clean (100) face of TiN versus amorphous Si<sub>3</sub>N<sub>4</sub> carrying 4.3 NH<sub>2</sub> and 4.3 NH groups per square nanometer, initial uptake of bis(ethylcyclopentadienyl)ruthenium after the inhibitor dichlorodimethylsilane (100 Pa; a layer with a one-molecule gap in each cell wherever it stays), precursor at 10 Pa / transition-state theory on optB88-vdW//r²SCAN+rVV10 (no better than guessing on published processes) (remark: r2SCAN+rVV10 missed its lab check on sticking probabilities; first steps on ideal surfaces, not a film's selectivity; one patch of a glass that a learned potential made; the limits are for a further step that takes 1 s or no time; the slab has a lower form; this approach missed its lab check on selectivity; uptake on TiN(100) may be too high) / lower limit of log10 of the uptake rate on TiN(100) over that on Si3N4 (250 °C) 13.8 / lower limit of log10 of the uptake rate on TiN(100) over that on Si3N4 (350 °C) 11.7 / upper limit of log10 of the uptake rate on TiN(100) over that on Si3N4 (250 °C) 16.2 / upper limit of log10 of the uptake rate on TiN(100) over that on Si3N4 (350 °C) 13.7